DFT results

When the reaction Hf* + 2 Al(CH3)3(g) → [2 Al in Hf's place, with 2 CH3 adsorbed]* + Hf(CH3)4(g) at a top Hf atom (originally bonded to 6 O) on bare monoclinic HfO2(-111) (1.31 nm² cell) is calculated with HSE06-D3(BJ)//r2SCAN+rVV10 (remark: not checked against measurements; a state may be metastable), the reaction energy of the conversion is -0.52 eV.
When the reaction Sn* + 2 Al(CH3)3(g) → [2 Al in Sn's place, with 2 CH3 adsorbed]* + Sn(CH3)4(g) at a top Sn atom (originally bonded to 5 O) on pristine rutile SnO2(110) (1.29 nm² surface cell) is calculated with RPBE//r2SCAN+rVV10 (remark: not checked against measurements; a state may be metastable; sensitive to the slab's thickness), the reaction energy of the conversion is -6.31 eV.
We ran RPBE//r2SCAN+rVV10 on the reaction Cu* + SiCl4(g) → [1 Si in Cu's place, with 3 Cl adsorbed]* + CuCl(g) at a top Cu atom (originally bonded to 1 O) on unpassivated Cu2O(111) surface (1.24 nm² surface cell) (remark: not checked against measurements) and found that its reaction energy of the conversion is -2.41 eV.
We ran rev-vdW-DF2//r2SCAN+rVV10 on the reaction La* + AlCl3(g) → [1 Al in La's place]* + LaCl3(g) at a top La atom (originally bonded to 6 O) on clean hexagonal La2O3(0001) surface (1.20 nm² surface cell) (remark: not checked against measurements) and found that its reaction energy of the conversion is 0.87 eV.
We ran RPBE//r2SCAN+rVV10 on the reaction Sc* + AlCl3(g) → [1 Al in Sc's place]* + ScCl3(g) at a top Sc atom (originally bonded to 5 O) on clean Sc2O3(111), bixbyite (D5_3) structure (1.67 nm² surface cell) (remark: not checked against measurements) and found that its reaction energy of the conversion is 0.38 eV.
We ran r2SCAN+rVV10 on the reaction In* + SnCl4(g) → [1 Sn in In's place, with 1 Cl adsorbed]* + InCl3(g) at a top In atom (originally bonded to 5 O) on clean In2O3(111), bixbyite (D5_3) structure (1.78 nm² surface cell) (remark: not checked against measurements) and found that its reaction energy of the conversion is -1.06 eV.
We ran RPBE//r2SCAN+rVV10 on the reaction Ga* + TiF4(g) → [1 Ti in Ga's place, with 1 F adsorbed]* + GaF3(g) at a top Ga atom (originally bonded to 3 O) on Ga2O3(010) (β phase, bare surface) (1.37 nm² surface cell) (remark: not checked against measurements; the surface is metastable, as it has a lower form) and found that its reaction energy of the conversion is 0.28 eV.
We ran HSE06-D3(BJ)//r2SCAN+rVV10 on the reaction Zn* + SnCl4(g) → [1 Sn in Zn's place, with 2 Cl adsorbed]* + ZnCl2(g) at a top Zn atom (originally bonded to 3 O) on bare wurtzite ZnO(10-10) (1.34 nm² cell) (remark: not checked against measurements) and found that its reaction energy of the conversion is -1.68 eV.
When the reaction Al* + BBr3(g) → [1 B in Al's place]* + AlBr3(g) at a top Al atom (originally bonded to 3 O) on pristine α-Al2O3(0001) (1.37 nm² surface cell) is calculated with HSE06-D3(BJ)//r2SCAN+rVV10 (remark: not checked against measurements), the reaction energy of the conversion is -1.81 eV.
When the reaction Mg* + WF6(g) → [1 W in Mg's place, with 4 F adsorbed]* + MgF2(g) at a top Mg atom (originally bonded to 5 O) on unpassivated MgO(100) surface (1.41 nm² surface cell) is calculated with HSE06-D3(BJ)//r2SCAN+rVV10 (remark: not checked against measurements; the new atom lies far from the old one's site), the reaction energy of the conversion is -0.99 eV.
When the reaction Co* + BCl3(g) → [1 B in Co's place, with 1 Cl adsorbed]* + CoCl2(g) at a top Co atom (originally bonded to 5 O) on bare CoO(100) (1.42 nm² cell) is calculated with rev-vdW-DF2//r2SCAN+rVV10 (remark: not checked against measurements; its electronic state is in doubt), the reaction energy of the conversion is -1.28 eV.
When the reaction Ti* + TaCl5(g) → [1 Ta in Ti's place, with 1 Cl adsorbed]* + TiCl4(g) at a top Ti atom (originally bonded to 5 O) on bare anatase TiO2(101) (1.55 nm² cell) is calculated with r2SCAN+rVV10 (remark: not checked against measurements), the reaction energy of the conversion is -1.15 eV.